{"compound": "1T-SnSe2", "system": "+4.5% [11-20]/[1-100] shear strain", "method": "MACE-MPA-0+D3(BJ) (machine-learned potential)", "energy difference ΔE with respect to the unstrained lattice [meV per atom]": 4.906, "shear stress σs [GPa]": 1.356}
{"compound": "PtNiGe2", "space_group": "Pmc21", "system": "+2.4% biaxial strain in the (001) plane", "method": "PET-MAD-S 1.6 (machine-learned potential)", "energy difference ΔE with respect to the unstrained lattice [meV per atom]": 5.655, "⟨σ∥⟩ (tension positive) [GPa]": 2.304}
{"compound": "Sr2ZrVO6", "space_group": "P4/mmm", "system": "+3% biaxial strain in the (001) plane", "method": "PET-OMat-S (machine-learned potential)", "energy difference ΔE with respect to the unstrained lattice [meV per atom]": 21.69, "⟨σ∥⟩ (tension positive) [GPa]": 8.006}
{"compound": "orthorhombic Pb3ZrTi2O9", "space_group": "Pmm2", "system": "(001) in-plane biaxial strain of +0.5%", "method": "PET-MAD-S 1.6 (machine-learned potential)", "energy difference ΔE with respect to the unstrained lattice [meV per atom]": 0.392, "⟨σ∥⟩ (tension positive) [GPa]": 0.948}
{"compound": "tetragonal Co3Ni4Cu", "space_group": "P4mm", "system": "-1% strain applied along the [100] axis", "method": "EAM (force field)", "energy difference ΔE with respect to the unstrained lattice [meV per atom]": 0.753, "uniaxial stress (tension positive) [GPa]": -2.200}
{"compound": "InGa5N4As2", "space_group": "Cm", "system": "-3% uniaxial strain along [010]", "method": "MACE-MPA-0 (machine-learned potential)", "energy difference ΔE with respect to the unstrained lattice [meV per atom]": 3.801, "uniaxial stress (tension positive) [GPa]": -2.517}
{"compound": "rhombohedral Bi2Te3", "space_group": "R-3m", "system": "(0001) in-plane biaxial strain of +1.6%", "method": "GFN1-xTB (tight binding)", "energy difference ΔE with respect to the unstrained lattice [meV per atom]": 2.054, "⟨σ∥⟩ (tension positive) [GPa]": 0.652}
{"compound": "SnSi2Ge3", "space_group": "I-4m2", "system": "-0.75% biaxial strain in the (001) plane", "method": "DFT (PBEsol)", "energy difference ΔE with respect to the unstrained lattice [meV per atom]": 1.122, "⟨σ∥⟩ (tension positive) [GPa]": -0.958}
{"compound": "SnGeSi4N8", "space_group": "Pm", "system": "+2.4% biaxial strain in the (001) plane", "method": "DFT (PBE)", "remark": "doubtful", "energy difference ΔE with respect to the unstrained lattice [meV per atom]": 13.10}
{"compound": "tetragonal TaWRu3Co3", "space_group": "P4mm", "system": "(001) in-plane biaxial strain of +0.75%", "method": "PET-MAD-S 1.6 (machine-learned potential)", "energy difference ΔE with respect to the unstrained lattice [meV per atom]": 1.678, "⟨σ∥⟩ (tension positive) [GPa]": 2.697}
{"compound": "SnPtS4", "space_group": "Imma", "system": "+4.5% shear strain between [100] and [010]", "method": "PET-OMAD-S (machine-learned potential)", "energy difference ΔE with respect to the unstrained lattice [meV per atom]": 2.749, "shear stress σs [GPa]": 0.866}
{"compound": "monoclinic Ga5P2As2Sb", "space_group": "Cm", "system": "(001) in-plane biaxial strain of -1%", "method": "PET-OMAD-S+D3(BJ) (machine-learned potential)", "energy difference ΔE with respect to the unstrained lattice [meV per atom]": 1.635, "⟨σ∥⟩ (tension positive) [GPa]": -1.232}
{"compound": "monoclinic NaFeO2", "space_group": "C2/m", "system": "(100) in-plane biaxial strain of +0.8%", "method": "SevenNet-l3i5 (machine-learned potential)", "energy difference ΔE with respect to the unstrained lattice [meV per atom]": 0.894, "⟨σ∥⟩ (tension positive) [GPa]": 1.593}
{"compound": "rutile ZnF2", "space_group": "P42/mnm", "system": "+1.5% shear strain between [001] and [100]", "method": "PBE+D3(BJ)", "energy difference ΔE with respect to the unstrained lattice [meV per atom]": 0.292, "shear stress σs [GPa]": 0.503}
{"compound": "rhombohedral InGaZnO4", "space_group": "R3m", "system": "biaxially strained by +2% in the (0001) plane, cell otherwise fixed", "method": "PET-OMAD-S (machine-learned potential)", "energy difference ΔE with respect to the unstrained lattice [meV per atom]": 10.43, "⟨σ∥⟩ (tension positive) [GPa]": 6.836}
{"compound": "trigonal Ag2CeAs2", "space_group": "P-3m1", "system": "biaxially strained by -1.5% in the (10-10) plane, cell otherwise fixed", "method": "PET-OMat-S+D3(BJ) (machine-learned potential)", "energy difference ΔE with respect to the unstrained lattice [meV per atom]": 6.333, "⟨σ∥⟩ (tension positive) [GPa]": -3.298}
{"compound": "trigonal TaSi5C6", "space_group": "P3m1", "system": "(11-20) in-plane biaxial strain of -0.8%", "method": "PET-OMat-S (machine-learned potential)", "energy difference ΔE with respect to the unstrained lattice [meV per atom]": 2.229, "⟨σ∥⟩ (tension positive) [GPa]": -4.012}
{"compound": "orthorhombic ordered Mo0.75W0.25Se2", "space_group": "Pmm2", "system": "(010) in-plane biaxial strain of +1.5%", "method": "CHGNet 0.3.0+D3(BJ) (machine-learned potential)", "energy difference ΔE with respect to the unstrained lattice [meV per atom]": 4.932, "⟨σ∥⟩ (tension positive) [GPa]": 2.629}
{"compound": "tetragonal Ba2HfPbO6", "space_group": "P4/mmm", "system": "-1.2% strain applied along the [001] axis", "method": "PET-OMAD-S+D3(BJ) (machine-learned potential)", "energy difference ΔE with respect to the unstrained lattice [meV per atom]": 1.688, "uniaxial stress (tension positive) [GPa]": -3.139}
{"compound": "PtNiSi2", "space_group": "Pmc21", "system": "-1% uniaxial strain along [010]", "method": "r2SCAN+rVV10", "remark": "doubtful: it includes the strain energy of another functional's geometry", "energy difference ΔE with respect to the unstrained lattice [meV per atom]": -0.673}
{"compound": "Cu2ScAlO4", "space_group": "C2/m", "system": "-1% uniaxial strain along [010]", "method": "PET-OMat-S+D3(BJ) (machine-learned potential)", "energy difference ΔE with respect to the unstrained lattice [meV per atom]": 0.724, "uniaxial stress (tension positive) [GPa]": -2.064}
{"compound": "trigonal Te", "space_group": "P3121", "system": "(0001) in-plane biaxial strain of -0.75%", "method": "SevenNet-l3i5+D3(BJ) (machine-learned potential)", "energy difference ΔE with respect to the unstrained lattice [meV per atom]": 0.225, "⟨σ∥⟩ (tension positive) [GPa]": -0.139}
{"compound": "hexagonal Ti7V", "space_group": "P-6m2", "system": "(0001) in-plane biaxial strain of +1%", "method": "MEAM (force field)", "energy difference ΔE with respect to the unstrained lattice [meV per atom]": 2.106, "⟨σ∥⟩ (tension positive) [GPa]": 1.950}
{"compound": "tetragonal TiTaNbC3", "space_group": "I4mm", "system": "(001) in-plane biaxial strain of -1.6%", "method": "CHGNet 0.3.0 (machine-learned potential)", "energy difference ΔE with respect to the unstrained lattice [meV per atom]": 7.111, "⟨σ∥⟩ (tension positive) [GPa]": -6.869}